We ran r2SCAN+D3(BJ) on SO3 (P2_1/c) (under +3% shear between [001] and [010]) (remark: without LO-TO splitting) and found that its highest zone-center phonon is 1527 cm⁻¹.
When MgBeHg2S4 (I-42m) is calculated with DFT-PBEsol, the volume is 21.3 Å³ per atom.
We ran DFT-PBEsol on 2H-SiC (P63mc) and found that its calculated band gap is 2.12 eV. In experiments on SiC (P63mc), the band gap is 3.2 eV (2H).
We ran DFT-PBEsol on Sr2OIBr (Ima2) (ε_biax = -0.75% in the (100) plane) and found that its energy relative to the unstrained cell is 0.563 meV/atom and its mean in-plane stress, positive in tension is -0.429 GPa.
When FeCo2Pt (P4/mmm) is calculated with optB88-vdW, the density of states within about 0.2 eV of the Fermi level is 1.051 states/eV per atom, the mean Fermi velocity is 3.142 10⁵ m/s, the spin polarisation near the Fermi level is -50.84 % and the largest spin moment on one atom is 2.759 μB.
When CuAl2Ga3O8 (R3m) is calculated with hybrid DFT (HSE06), the elastic Debye temperature is 608.0 K.
When GaIn4P2As3 (Imm2) is calculated with hybrid DFT (HSE06), the volume is 26.2 Å³ per atom.
When BeZn2STe2 (P6_3mc) (+3% (11-20) biaxial strain, out-of-plane dimension fixed) is calculated with DFT (r2SCAN), the energy relative to the unstrained cell is 18.32 meV/atom and the mean in-plane stress, positive in tension is 3.887 GPa.
We ran PET-OMat-S (machine-learned potential) on LaYSb2B2N2 (P4mm) and found that its formation energy is -0.39 eV per atom.
When Ta2CuRuNi2Ga2 (C222) is calculated with hybrid DFT (HSE06), the elastic Debye temperature is 329.2 K.
When NaAuBaTe2 (P2/c) is calculated with optPBE-vdW, the bulk modulus is 24 GPa.
When PdPtF6 (R-3) (uniaxial [0001] strain of -0.5%) is calculated with hybrid DFT (HSE06) (remark: doubtful: it relaxed to a cell whose proportions differ from the given one's by over 8%), the density of states within about 0.2 eV of the Fermi level is 0.555 states/eV per atom, the energy relative to the unstrained cell is 0.037 meV/atom and the uniaxial stress, positive in tension is -0.156 GPa.
When Zr3V3Au2 (R32) is calculated with DFT (r2SCAN), the calculated band gap is 0.00 eV.
When La3SnO2 (Fmmm) is calculated with DFT (LDA), the density of states within about 0.4 eV of the Fermi level is 0.467 states/eV per atom.
We ran MACE-MPA-0 (machine-learned potential) on Zn2SiO4 (I-42m) (uniaxial [001] strain of +1%) and found that its energy relative to the unstrained cell is 0.217 meV/atom and its uniaxial stress, positive in tension is 0.550 GPa.
When Zn2Ge (Fm-3m) (on the lattice of Zn2Si) is calculated with PET-MAD-S 1.6 (machine-learned potential), the lowest optical phonon at the zone centre (negative if imaginary) is 147.7 cm⁻¹.